* Li2CdBr4 in I-42m: r²SCAN+rVV10 hydrostatic piezoelectric coefficient 0.0 pC/N, largest piezoelectric shear coefficient 29.5 pC/N, largest coupling of a shear thickness vibration 10.3 %
* Ca3Mg3Te2O12 in R3, #146: DFT-r2SCAN hydrostatic piezoelectric coefficient 9.5 pC/N, least principal strain coefficient in a field along the polar axis -1.8 pC/N, largest piezoelectric shear coefficient 11.4 pC/N, largest coupling of a shear thickness vibration 7.6 %
* ordered Ge0.25Si0.75O2 in C2, #5: DFT-r2SCAN hydrostatic piezoelectric coefficient 0.8 pC/N, least principal strain coefficient in a field along the polar axis -1.5 pC/N, largest piezoelectric shear coefficient 3.2 pC/N, largest coupling of a shear thickness vibration 0.5 %
* MgAlSiN3 in Cc, #9: DFT-r2SCAN hydrostatic piezoelectric coefficient 1.5 pC/N, largest piezoelectric shear coefficient 8.8 pC/N, largest coupling of a shear thickness vibration 10.1 %
* KBrO3 in R3m: DFT-r2SCAN hydrostatic piezoelectric coefficient 32.3 pC/N, least principal strain coefficient in a field along the polar axis -6.2 pC/N, largest piezoelectric shear coefficient 36.9 pC/N, largest coupling of a shear thickness vibration 15.0 %
* NaHoTi2O6 in Pm, #6: DFT-r2SCAN hydrostatic piezoelectric coefficient 25.0 pC/N, largest piezoelectric shear coefficient 50.6 pC/N, largest coupling of a shear thickness vibration 19.9 %
* CeHfO4 in P2_1, #4: DFT-r2SCAN hydrostatic piezoelectric coefficient 11.0 pC/N, least principal strain coefficient in a field along the polar axis -5.6 pC/N, largest piezoelectric shear coefficient 16.3 pC/N, largest coupling of a shear thickness vibration 3.5 %
* Ba4OBr3Cl3 in P6_3mc, #186: r²SCAN+rVV10 hydrostatic piezoelectric coefficient 8.9 pC/N, least principal strain coefficient in a field along the polar axis -7.7 pC/N, largest piezoelectric shear coefficient 26.3 pC/N, largest coupling of a shear thickness vibration 8.3 %
* NaNb3O8 (sodium triniobate) in Cm, #8: DFT-r2SCAN hydrostatic piezoelectric coefficient 21.3 pC/N, largest piezoelectric shear coefficient 50.5 pC/N, largest coupling of a shear thickness vibration 40.2 %
* KTaP2O6(P2O7) in P2_12_12_1, #19: DFT-r2SCAN hydrostatic piezoelectric coefficient 0.0 pC/N, largest piezoelectric shear coefficient 1.5 pC/N, largest coupling of a shear thickness vibration 0.2 %
* Hf3GeO8 in I-42m, #121: DFT-r2SCAN hydrostatic piezoelectric coefficient 0.0 pC/N, largest piezoelectric shear coefficient 164.9 pC/N, largest coupling of a shear thickness vibration 66.0 %
* InB5O8(OH)2 in C2, #5: DFT-r2SCAN hydrostatic piezoelectric coefficient 3.4 pC/N, least principal strain coefficient in a field along the polar axis -0.8 pC/N, largest piezoelectric shear coefficient 2.9 pC/N, largest coupling of a shear thickness vibration 1.0 %
* TiGeO4 in I4_1md, #109: DFT-r2SCAN hydrostatic piezoelectric coefficient 0.3 pC/N, least principal strain coefficient in a field along the polar axis -0.6 pC/N, largest piezoelectric shear coefficient 10.1 pC/N, largest coupling of a shear thickness vibration 0.8 %
* Li2HgCl4 in I-42m, #121: r²SCAN+rVV10 hydrostatic piezoelectric coefficient 0.0 pC/N, largest piezoelectric shear coefficient 59.4 pC/N, largest coupling of a shear thickness vibration 25.4 %
* ordered Zr0.5Ti0.5O2 in P2_12_12, #18: DFT-r2SCAN hydrostatic piezoelectric coefficient 0.0 pC/N, largest piezoelectric shear coefficient 6.2 pC/N, largest coupling of a shear thickness vibration 0.2 %
* K3MoO3F3 in R3, #146: DFT-r2SCAN hydrostatic piezoelectric coefficient 10.8 pC/N, least principal strain coefficient in a field along the polar axis -4.1 pC/N, largest piezoelectric shear coefficient 19.7 pC/N, largest coupling of a shear thickness vibration 7.3 %
* ordered Na0.25Li0.75I in Pmn2_1, #31: r²SCAN+rVV10 hydrostatic piezoelectric coefficient 0.5 pC/N, least principal strain coefficient in a field along the polar axis -16.2 pC/N, largest piezoelectric shear coefficient 41.9 pC/N, largest coupling of a shear thickness vibration 15.2 %
* LiMgSCl in Pmn2_1, #31: DFT-r2SCAN hydrostatic piezoelectric coefficient 1.5 pC/N, least principal strain coefficient in a field along the polar axis -7.2 pC/N, largest piezoelectric shear coefficient 19.6 pC/N, largest coupling of a shear thickness vibration 11.0 %
* Li2MgI4 in I-42m, #121: r²SCAN+rVV10 hydrostatic piezoelectric coefficient 0.0 pC/N, largest piezoelectric shear coefficient 19.5 pC/N, largest coupling of a shear thickness vibration 4.7 %
* Na2O2 (sodium peroxide) in P-62m, #189: DFT-r2SCAN hydrostatic piezoelectric coefficient 0.0 pC/N, largest piezoelectric shear coefficient 4.7 pC/N, largest coupling of a shear thickness vibration 1.9 %
* CaNbO3(OH) in P2_1, #4: DFT-r2SCAN hydrostatic piezoelectric coefficient 9.9 pC/N, least principal strain coefficient in a field along the polar axis -6.0 pC/N, largest piezoelectric shear coefficient 134.6 pC/N, largest coupling of a shear thickness vibration 68.5 %
* LiLaTa2O7 in I-4m2, #119: DFT-r2SCAN hydrostatic piezoelectric coefficient 0.0 pC/N, largest piezoelectric shear coefficient 5.1 pC/N, largest coupling of a shear thickness vibration 0.2 %
* LiY3SiS7 in P63: r²SCAN+rVV10 hydrostatic piezoelectric coefficient 13.2 pC/N, least principal strain coefficient in a field along the polar axis -24.1 pC/N, largest piezoelectric shear coefficient 66.6 pC/N, largest coupling of a shear thickness vibration 27.5 %
* B2O3 (boron oxide) in Fdd2, #43: DFT-r2SCAN hydrostatic piezoelectric coefficient 4.0 pC/N, least principal strain coefficient in a field along the polar axis -2.2 pC/N, largest piezoelectric shear coefficient 5.7 pC/N